tetragonal HfCu$_4$Zn$_8$ (I4/mmm, no. 139)
functional: r²SCAN
average QTAIM charge of Hf: 1.57 e
average QTAIM charge of Cu: -0.31 e
average QTAIM charge of Zn: -0.04 e

tetragonal Ba$_2$Mg$_4$InGe$_3$ (P$\bar{4}$m2, no. 115)
functional: r²SCAN
average QTAIM charge of Ba: 1.19 e
average QTAIM charge of Mg: 1.46 e
average QTAIM charge of In: -1.24 e
average QTAIM charge of Ge: -2.32 e

orthorhombic YSi$_3$N$_5$ (P2$_1$2$_1$2$_1$, no. 19)
functional: r²SCAN
average QTAIM charge of Y: 2.16 e
average QTAIM charge of Si: 3.19 e
average QTAIM charge of N: -2.35 e

orthorhombic GaTi$_2$V$_2$Se$_8$ (Imm2, no. 44)
functional: r²SCAN
average QTAIM charge of Ga: 1.08 e
average QTAIM charge of Ti: 1.69 e
average QTAIM charge of V: 1.35 e
average QTAIM charge of Se: -0.89 e

LaIrC (P42/mmc)
functional: r²SCAN
average QTAIM charge of La: 1.75 e
average QTAIM charge of Ir: -0.47 e
average QTAIM charge of C: -1.28 e

orthorhombic Sc$_2$Mn$_3$ (Cmce, no. 64)
functional: r²SCAN
average QTAIM charge of Sc: 1.42 e
average QTAIM charge of Mn: -0.94 e

monoclinic LaTaN$_3$ (Cm, no. 8)
functional: r²SCAN
average QTAIM charge of La: 1.94 e
average QTAIM charge of Ta: 2.52 e
average QTAIM charge of N: -1.49 e

tetragonal TiAl$_2$Ge (I4/mmm, no. 139)
functional: r²SCAN
average QTAIM charge of Ti: 1.04 e
average QTAIM charge of Al: 0.13 e
average QTAIM charge of Ge: -1.30 e

tetragonal Ni$_2$ZnGe (P4/mmm, no. 123)
functional: r²SCAN
average QTAIM charge of Ni: -0.18 e
average QTAIM charge of Zn: 0.36 e
average QTAIM charge of Ge: 0.01 e

trigonal CaBiOsO$_6$ (P$\bar{3}$1c, no. 163)
functional: r²SCAN
average QTAIM charge of Ca: 1.66 e
average QTAIM charge of Bi: 2.16 e
average QTAIM charge of Os: 2.64 e
average QTAIM charge of O: -1.08 e

triclinic NbI$_2$Br$_2$Cl (P$\bar{1}$, no. 2)
functional: r2SCAN+rVV10
average QTAIM charge of Nb: 2.03 e
average QTAIM charge of I: -0.32 e
average QTAIM charge of Br: -0.42 e
average QTAIM charge of Cl: -0.53 e

orthorhombic YScPd (Pnma, no. 62)
functional: r²SCAN
average QTAIM charge of Y: 1.46 e
average QTAIM charge of Sc: 1.36 e
average QTAIM charge of Pd: -2.82 e

orthorhombic C$_3$H$_5$N$_3$O$_5$Sr (Ima2, no. 46)
functional: r2SCAN+rVV10
average QTAIM charge of Sr: 1.70 e
average QTAIM charge of C: 1.91 e
average QTAIM charge of O: -1.29 e
average QTAIM charge of N: -1.34 e
average QTAIM charge of H: 0.60 e

orthorhombic La$_2$ThS$_5$ (Pnma, no. 62)
functional: r²SCAN
average QTAIM charge of La: 1.94 e
average QTAIM charge of Th: 2.37 e
average QTAIM charge of S: -1.25 e

monoclinic Ba$_3$PaPu$_2$O$_9$ (C2/m, no. 12)
functional: r2SCAN+U
average QTAIM charge of Ba: 1.58 e
average QTAIM charge of Pa: 2.89 e
average QTAIM charge of Pu: 2.23 e
average QTAIM charge of O: -1.34 e

BaSc2Bi2S (P4/mmm)
functional: r2SCAN+rVV10
average QTAIM charge of Ba: 1.37 e
average QTAIM charge of Sc: 1.54 e
average QTAIM charge of Bi: -1.44 e
average QTAIM charge of S: -1.57 e

orthorhombic SrGa$_2$AlGe (Imm2, no. 44)
functional: r²SCAN
average QTAIM charge of Sr: 1.38 e
average QTAIM charge of Ga: -0.53 e
average QTAIM charge of Al: 1.06 e
average QTAIM charge of Ge: -1.39 e

orthorhombic Sc$_3$Bi$_2$Te (Fddd, no. 70)
functional: r2SCAN+rVV10
average QTAIM charge of Sc: 1.55 e
average QTAIM charge of Bi: -1.60 e
average QTAIM charge of Te: -1.43 e

Ca2NbN3 (Cmc21)
functional: r²SCAN
average QTAIM charge of Ca: 1.48 e
average QTAIM charge of Nb: 2.29 e
average QTAIM charge of N: -1.75 e

tetragonal CsCaBi (P4/nmm, no. 129)
functional: r2SCAN+rVV10
average QTAIM charge of Cs: 0.68 e
average QTAIM charge of Ca: 1.36 e
average QTAIM charge of Bi: -2.04 e

triclinic AlW$_3$O$_8$ (P$\bar{1}$, no. 2)
functional: r2SCAN+U
average QTAIM charge of Al: 2.60 e
average QTAIM charge of W: 2.62 e
average QTAIM charge of O: -1.31 e

tetragonal ZrTiInAl (P4mm, no. 99)
functional: r²SCAN
average QTAIM charge of Zr: 0.78 e
average QTAIM charge of Ti: 0.81 e
average QTAIM charge of In: -0.79 e
average QTAIM charge of Al: -0.80 e

rhombohedral Ba$_2$Mg$_{12}$In$_5$ (R$\bar{3}$m, no. 166)
functional: r²SCAN
average QTAIM charge of Ba: 1.07 e
average QTAIM charge of Mg: 0.78 e
average QTAIM charge of In: -2.30 e

trigonal CsKMoBr$_6$ (P312, no. 149)
functional: r2SCAN+U+rVV10
average QTAIM charge of Cs: 0.87 e
average QTAIM charge of K: 0.85 e
average QTAIM charge of Mo: 1.76 e
average QTAIM charge of Br: -0.58 e